First-principles data

We ran DFT-LDA on a (010)-oriented surface of monoclinic Al2Ga3N2Sb3 [Cm] (3.8 Å film) and found that its CBM depth below vacuum is 3.77 eV.
We ran HSE06+D3 on a sheet of MoSSe [Pmma] (2 layers) and found that its CBM depth below vacuum is 3.95 eV.
When a (110)-oriented surface of cubic NaKRbSb [F-43m] (14.4 Å film) is calculated with r2SCAN meta-GGA, the CBM depth below vacuum is 1.49 eV.
When the (11-20) surface of Pb3SnS3Se [R3m] (6.3 Å film) is calculated with HISS+SOC (remark: doubtful: the cell's symmetry or starting geometry may have kept it from a lower structure), the CBM depth below vacuum is 3.93 eV.